Calculated properties

1. Zn2SnO4 (P4122) doped with 3.1×10^21 cm^-3 In on Zn sites (12.5% substitution), periodic array of neutral dopants, site beside 4 O, at the undoped r2SCAN lattice, site symmetry 2: r²SCAN (remark: not checked against measurements; another form is close in energy, and other methods may prefer it) average bond length around In 2.070 Å, min. NN distance of In 2.056 Å, maximum nearest-neighbor (NN) distance d_max of In 2.084 Å, In offset from the regular lattice position 0.00 Å, mean nearest-neighbour distance at the substitution site in the pristine host 1.994 Å, mean linear strain ε_lin if the fixed-cell constraint were released 1.141 %